First-principles data

triclinic Bi3O2Cl2F3(001) slab in P-1, no. 2
functional: r2SCAN+rVV10
surface energy σ: 0.28 J m-2

tetragonal YB2C2(111) slab in P4/mbm, no. 127
functional: r2SCAN
surface energy σ: 1.77 J m-2

trigonal Co2Al3(10-10) slab in P-3m1, no. 164
functional: r2SCAN
surface energy σ: 1.88 J m-2

tetragonal ZrCd2Tl(111) slab in P4/mmm, no. 123
functional: r2SCAN
surface energy σ: 1.10 J m-2

orthorhombic YPb2(111) slab in Cmcm, no. 63
functional: r2SCAN
surface energy σ: 0.75 J m-2

tetragonal Mn6Zn2N(110) slab in I4/mmm, no. 139
functional: r2SCAN
surface energy σ: 1.33 J m-2

ZrCrSi in Pnma, (101) surface
functional: r2SCAN
surface energy σ: 2.12 J m-2

Zr3Cd in Pm-3m, (110) surface
functional: r2SCAN
surface energy σ: 1.80 J m-2

Y3Zn in Pm-3m, (111) surface
functional: r2SCAN
remark: perhaps lowered by a distortion
surface energy σ: 0.90 J m-2

gamma2′-AuCd(100) slab
functional: r2SCAN
surface energy σ: 0.79 J m-2

antiperovskite Ca3SnO in Pm-3m, (110) surface
functional: PBE
surface energy σ: 0.84 J m-2

cubic SrF2(110) slab in Fm-3m, no. 225
functional: r2SCAN
surface energy σ: 0.59 J m-2
experimental value: SrF2 (fluorite, Fm-3m): surface energy = 0.356 J/m² (controlled cleavage)

L21 ScCu2In(111) slab
functional: r2SCAN
surface energy σ: 1.54 J m-2

hexagonal URu3B2(10-10) slab in P6/mmm, no. 191
functional: r2SCAN
surface energy σ: 2.42 J m-2

cubic Ti3Zn(110) slab in Pm-3m, no. 221
functional: r2SCAN
surface energy σ: 2.20 J m-2

hexagonal Au7Cd(0001) slab in P-6m2, no. 187
functional: r2SCAN
surface energy σ: 0.83 J m-2

cubic ZrNbRe2(331) slab in Fm-3m, no. 225
functional: r2SCAN
surface energy σ: 3.06 J m-2

orthorhombic ScMgTl(151) slab in Cmmm, no. 65
functional: r2SCAN
surface energy σ: 0.96 J m-2

pyrochlore Y2Ti2O7 in Fd-3m, (100) surface
functional: r2SCAN
surface energy σ: 1.76 J m-2

tetragonal NaAlGe(001) slab in P4/nmm, no. 129
functional: PBE
surface energy σ: 0.21 J m-2

trigonal Pd2Al2Si(01-11) slab in P-3m1, no. 164
functional: r2SCAN
surface energy σ: 1.05 J m-2

hexagonal ReB2(10-11) slab
functional: PBE
surface energy σ: 3.71 J m-2

cubic HfRh3C(111) slab in Pm-3m, no. 221
functional: r2SCAN
surface energy σ: 1.31 J m-2

Nb5Pd4P4 in I4/m, (110) surface
functional: r2SCAN
surface energy σ: 1.58 J m-2